With r2SCAN meta-GGA, we obtain for an O vacancy (charge 0) in amorphous In-Ga-O with In:Ga = 1:1 (remark: not checked against measurements; a learned potential made the glass; with the core hole its sign may differ; some sites may ionize in a larger cell; some sites aren't minima in HSE06; some sites include a lasting rearrangement of the glass) an initial-state O 1s BE shift (avg. over O within 4 Å of the defect vs. same atoms without it, avg. of 32 sites) of 0.01 eV, a minimum over 32 defect sites of the mean initial-state O 1s core-level binding-energy shift of O atoms within 4 Å of the defect, relative to the same atoms without the defect of -0.12 eV, an initial-state chemical shift of the O 1s binding energy (average for neighbouring O atoms up to 4 Å from the defect, relative to their own defect-free values, upper end of the range over 32 sites) of 0.16 eV and a site-to-site 1σ variation in the initial-state O 1s CLS for 32 sites, each an average over O within 4 Å of the defect, relative to the same atoms without the defect of 0.07 eV.
Calculations on an O atom (bonded to 3 Ga; 3.13 Å from the defect) at interstitial H (charge -1; as a hydroxyl; nearest metals Zn at 2.7 Å, In at 2.7 Å, In at 3.1 Å, Zn at 3.2 Å and Ga at 3.3 Å) in non-crystalline In–Ga–Zn oxide with [In]:[Ga]:[Zn] = 1:4:1 with r2SCAN meta-GGA (remark: not checked against measurements; a learned potential made the glass; metals trap two of the electrons, and in HSE06 such forms are almost never as stable as charge +1; without the cell's charged background, about 0.2 eV higher per unit of positive charge; with the core hole its sign may differ) yield an initial-state O 1s core-level binding energy shift relative to the O average in the defect-free film of 0.60 eV and an initial-state oxygen 1s core-electron binding energy minus that of the same atom without the defect of 0.02 eV.
With r2SCAN meta-GGA, we obtain for an O atom (of a hydroxyl; neighbours Ga at 1.89 Å (which has 4 O), In at 2.14 Å (4 O); H at 0.990 Å; 0.99 Å from the defect) at an O vacancy holding two H (charge +2; as one H on metal and a hydroxyl; the missing O was bonded to 1 In and 2 Ga; nearest metals Ga at 1.8 Å, In at 2.2 Å, Ga at 2.5 Å, Ga at 3.4 Å and Ga at 3.8 Å) in amorphous In-Ga-Zn oxide (In:Ga:Zn = 2:3:1) (remark: not checked against measurements; a learned potential made the glass; without the cell's charged background, about 0.2 eV higher per unit of positive charge; with the core hole its sign may differ) an initial-state O 1s core-level binding energy shift relative to the O average in the defect-free film of 0.83 eV and an initial-state oxygen 1s core-electron binding energy minus that of the same atom without the defect of 1.44 eV.
With r2SCAN meta-GGA, we obtain for an O atom (bonded to 3 In; 3.64 Å from the defect) at interstitial H (charge -1; as a hydroxyl; nearest metals Ga at 2.3 Å, In at 2.7 Å, Zn at 2.7 Å, In at 2.9 Å and In at 3.0 Å) in non-crystalline In–Ga–Zn oxide with [In]:[Ga]:[Zn] = 2:1:3 (remark: not checked against measurements; a learned potential made the glass; the structure isn't a minimum in HSE06; it may ionize in a larger cell; metals trap two of the electrons, and in HSE06 such forms are almost never as stable as charge +1; without the cell's charged background, about 0.2 eV higher per unit of positive charge; with the core hole its sign may differ) an initial-state O 1s core-level binding energy shift relative to the O average in the defect-free film of -0.33 eV and an initial-state oxygen 1s core-electron binding energy minus that of the same atom without the defect of 0.07 eV.
Calculations on an O atom (bonded to 3 In; to 4 In without the defect; 2.70 Å from the defect) at an O vacancy holding two H (charge +2; as one H on metal and a hydroxyl; the missing O was bonded to 2 In and 1 Zn; nearest metals Zn at 1.9 Å, In at 2.3 Å, In at 2.5 Å, Zn at 2.7 Å and In at 3.4 Å) in amorphous In-Zn-O with In:Zn = 5:1 with r2SCAN meta-GGA (remark: not checked against measurements; a learned potential made the glass; without the cell's charged background, about 0.2 eV higher per unit of positive charge; with the core hole its sign may differ) yield an initial-state O 1s core-level binding energy shift relative to the O average in the defect-free film of -0.16 eV and an initial-state oxygen 1s core-electron binding energy minus that of the same atom without the defect of -0.13 eV.
With r2SCAN meta-GGA, we obtain for an O atom (bonded to 1 Ga and 3 Zn; 3.28 Å from the defect) at an O vacancy holding one H (charge -1; as H on metal; the missing O was bonded to 1 Ga and 3 Zn; nearest metals Zn at 1.7 Å, Zn at 1.9 Å, Ga at 2.2 Å, Zn at 2.6 Å and Ga at 3.2 Å) in amorphous Ga-Zn-O with Ga:Zn = 1:1 (remark: not checked against measurements; a learned potential made the glass; metals trap two of the electrons; without the cell's charged background, about 0.2 eV higher per unit of positive charge; with the core hole its sign may differ) an initial-state O 1s core-level binding energy shift relative to the O average in the defect-free film of -0.66 eV and an initial-state oxygen 1s core-electron binding energy minus that of the same atom without the defect of -0.33 eV.
With r2SCAN meta-GGA, we obtain for an O atom (bonded to 1 In and 2 Ga; 3.03 Å from the defect) at interstitial H (charge -1; as H on metal; nearest metals Ga at 1.8 Å, In at 2.0 Å, In at 2.7 Å, Ga at 3.2 Å and In at 3.4 Å) in amorphous In-Ga oxide (In:Ga = 1:2) (remark: not checked against measurements; a learned potential made the glass; usually not the lowest form at this charge; without the cell's charged background, about 0.2 eV higher per unit of positive charge; with the core hole its sign may differ) an initial-state O 1s core-level binding energy shift relative to the O average in the defect-free film of 0.06 eV and an initial-state oxygen 1s core-electron binding energy minus that of the same atom without the defect of -0.17 eV.